First-principles data

Task: estimate the DFT-PBEsol result for TiNbPd4 (Cmmm) (remark: doubtful: the cell and its end members may not have kept one structure).
Answer: ΔE_mix vs. I4/mmm NbPd2 and I4/mmm TiPd2 -13.42 meV per atom